DFT results

RPBE ΔSCF on r²SCAN+rVV10 geometries gives a surface Rh atom (bonded to 9 Rh, and to Cl of the adsorbate; 0.1 Å above the adsorbate-free surface's top heavy atom; one of 3 alike) beside intact adsorbed BCl3 on uncovered (111) face of rhodium (coverage 1.01 per nm²) (remark: its lab check passed, but had no case like this; at best metastable, as a reacted form is lower) a Rh 3d5/2 core-electron binding energy (CEBE) from E$_F$ on a scale anchored to one measured line of 306.85 eV and a Rh 3d5/2 binding energy shift relative to the substrate peak of -0.37 eV.